{"formula": "Bi2NiMnO6", "sg": "C2/c", "xc": "r²SCAN+U shifted to the HSE06 gap", "na(589 nm)": 2.77, "index of refraction for b-polarized light (589 nm)": 2.84, "RI (λ = 589 nm, ⊥ ab plane)": 2.85}